Simulation summary

Formula; Space group; System; Method; Remark; Result; experimental value
amorphous SiO₂ sandwiched between W(110) electrodes, with extra oxygen at an areal density of 1.8 atoms/nm²; -; interface 1; PBEsol; "one small model of the interface; the same calculation in HSE06 failed its lab check on electron barriers"; hole barrier height from the Fermi level to the oxide VBM 3.49 eV; -
ZnO (P63mc) with Nb on 2.78% of the Zn sites (1.2×10²¹ cm⁻³); -; periodic array of neutral dopants, at the undoped r2SCAN lattice, site symmetry m, no spin-orbit coupling; TASK on r²SCAN geometries; "not checked against measurements; another form is close in energy, and other methods may prefer it"; electron–dopant scattering potential (rms matrix element × cell volume) for states 0.60 Å⁻¹ apart and 1.05 eV from the band edge 35 eV Å³; -
(011)-oriented Ni₂Si surface; Pnma, #62; outer planes as cut: Ni2/Ni2/Ni2/Si2 at depths of 0.0/0.3/1.2/1.4 Å, axes: 5.0 × 3.7 × 7.0 Å; RPBE//rev-vdW-DF2; not checked against measurements; work function 4.61 eV; Ni2Si (Pnma): work function 4.79 eV (polycrystal)
Mo–ligand bond scission on Mo(321) (Mo(N(CH₃)₂)2* → Mo(N(CH₃)₂)* + N(CH₃)₂*); -; -; RPBE//rev-vdW-DF2; -; activation energy from the adsorbed reactant 0.37 eV; -
a-In–Ga–Zn–O with cation ratio In:Ga:Zn = 1:1:4; -; "O atom (bonded to 1 Ga and 2 Zn; 3.29 Å from the defect) at an O vacancy holding one H (charge +1; as H on metal; the missing O was bonded to 1 Ga and 2 Zn; nearest metals Zn at 1.9 Å, Ga at 1.9 Å, Zn at 2.3 Å, Zn at 3.5 Å and In at 3.6 Å)"; HSE06 on r²SCAN geometries; "such values missed their lab check; a learned potential made the glass"; ¹⁷O QCC (C_Q) 5.88 MHz; -
polar dissociation of an isolated ZrCl₃I molecule to ZrCl₂I⁺ and Cl⁻ by electron impact; -; -; B2GP-PLYP-D3(BJ)//ωB97X-D3(BJ); not checked against measurements; Eth (thermochemical, 0 K) 9.05 eV; -
gas-phase reaction Zr(NMe2)3(OMe) → ZrH(NMe2)3 + HCHO; -; -; r²SCAN-D4//PBE0-D3(BJ); "not checked against measurements; the saddle lies below the separated products"; ΔH^‡(298 K), single step 235.3 kJ mol⁻¹; -
subsurface interstitial N under the Ir(100) surface; -; 1.7 N atoms/nm², most stable site 2.15 to 4.3 Å deep; rev-vdW-DF2; "this method missed its lab check on pure metals; the real surface reconstructs, unlike this one"; "reaction energy ΔE for NH₃(g) → absorbed N + 3/2 H₂(g) (ΔE < 0 exothermic) 3.61 eV; energy relative to adsorbed N 2.95 eV"; -
attack of F⁻(aq) that cleaves the Al–O linkage in Al(OH)₂(H₂O)–OSi(OH)₃ (a molecular model of aluminum silicate); -; 3 further explicit waters, etchant at 1 mol/L, a path on which the metal first binds the new group; LC-ωPBE-D3(BJ)/SMD//B3LYP-D4; "this method missed its lab check; the change with temperature is unreliable; the metal has fewer neighbors than in many solids, so may react far more easily than its film; the metal may hold too few waters; ωB97M-V's barriers on metals are below measured ones; forms with a further bridge, which can be much lower, were left out"; log₁₀(k_TST/s⁻¹) per bond (80 °C, [etchant] = 1 M) 3.1; -
second transition state (TS2) on the pathway in which H₂F₃⁻ attacks Si(OSiH₃)F₂-OSiH₃ (a cluster representing SiO₂) in water and breaks its Si–O bond; -; "3 further explicit waters, etchant at 1 mol/L, associative path; at this point: Si-F forms and 2 H transfers"; B3LYP-D4/C-PCM; -; "Si-O bond distance (bond to the leaving group) 1.730 Å; imag. freq. (abs. value) 120 cm⁻¹; Si···F distance for the bond being formed 2.294 Å; angle θ between the incipient bond and the bond to the leaving group (LG) 82 deg"; -
free-standing 1T-SnS₂ monolayer with Al at the Sn site; -; -; rev-vdW-DF2; -; charge state with the lowest formation energy at midgap EF -1 e; -
the aqueous conversion of [Ta(C2H4NO2)(OH)4] (octahedral, singlet, ligand bound by 1 O on N and 1 carbonyl O, protonated at amide N) to [Ta(C2H4NO2)(OH)4(H2O)] (pentagonal bipyramidal, singlet, ligand bound by 1 O on N and 1 carbonyl O, protonated at amide N); -; "balanced by liquid water; ligand, in any protonation state: acetohydroxamate"; ωB97M-V/SMD//B3LYP-D4 with 12 explicit outer waters and a learned potential's vibrations; "not checked against measurements; unsure by about 10 kJ/mol"; ΔG°(25 °C) 33.0 kJ mol⁻¹; -
methylated a-SiO₂ (SiOCH model) with 2.8 Si-CH₃ and 1.4 OH per nm²; -; "reaction Ru(tmm)(CO)3 → Ru(tmm)(CO)2* + CO (Ru(tmm)(CO)3 = tricarbonyl(trimethylenemethane)ruthenium) at a full inhibitor layer of methanesulfonic acid (bound by MeSO3H + OH* → CH3SO3* + H2O; 0.7 per nm²), 1.45 nm² cell"; r²SCAN+rVV10; "one patch of a glass that a learned potential made; the slab may have a lower form"; "r‡(Ru–O) for the reacting atoms 2.83 Å; r‡(Ru–C) for the reacting atoms 2.88 Å"; -
HfO₂/SiO₂/strained-Si₀.₇₅Ge₀.₂₅(001) stack (Si in-plane lattice parameter); -; "Si atom (bonded to 1 H at 1.65 Å, 2 Si at 2.33 to 2.34 Å and 2 Ge at 2.37 to 2.56 Å; bonded to the added H; 7.5 Å into the Si0.75Ge0.25 from the Si0.75Ge0.25/SiO2 interface at the channel's upper face) at interstitial H (charge -1; 7.5 Å into the Si0.75Ge0.25 from the Si0.75Ge0.25/SiO2 interface at the channel's lower face) in a stack"; r²SCAN ΔSCF on HSE06 geometries; "atoms' shifts narrowly missed their lab check; one small model of the interface; the alloy is an ordered stand-in; the frozen core made Si's shifts 12% too large in test molecules"; Si 2p CLS vs. the same atom with the defect absent -0.45 eV; -
α-Al₂O₃; R3̄c, #167; (Cl_O + Vac_Al) complex, charge +1, spin 1/2, about C1 symmetry, nucleus: O with 3 Al at 1.78 to 1.87 Å, 4.3 Å from the atom with the most spin; PBEsol on HSE06 geometries; the ground state is unsure; "isotropic ¹⁷O hyperfine constant A_iso -7.32 MHz; axial component of the ¹⁷O hyperfine tensor, (A∥ − A_iso)/2 -12.0 MHz; eQV_zz/h at the ¹⁷O nucleus 2.68 MHz; site spin magnetisation (Voronoi-cell integration) 0.075 electrons"; -
the aqueous cleavage of the Si-O bond of SiF2-O in the ring SiF2O(SiH2O)3 (a cluster model of SiO2) by OH⁻; -; 3 further explicit waters, etchant at 1 mol/L, associative path; LC-ωPBE-D3(BJ)/SMD//B3LYP-D4; this method missed its lab check; "Gibbs free energy of the reactant complex relative to the separated reactants at 25 °C 32.8 kJ mol⁻¹; Gibbs free energy of the first transition state (Si-O bond formation and H transfer) relative to the separated reactants at 25 °C 42.1 kJ mol⁻¹; Gibbs free energy of the intermediate (adduct) relative to the separated reactants at 25 °C -55.9 kJ mol⁻¹; free energy of the second transition state (Si–O bond breaking) relative to the isolated reactants at 25 °C 11.8 kJ mol⁻¹; Gibbs free energy of the product complex relative to the separated reactants at 25 °C -47.0 kJ mol⁻¹"; -